According to ωB97X-D3(BJ), gaseous YH(tBu)2⁻ (doublet, rearranged, anion of: bis(tert-butyl)hydridoyttrium) has a shortest Y-H distance of 2.065 Å and a shortest Y-C distance of 2.364 Å.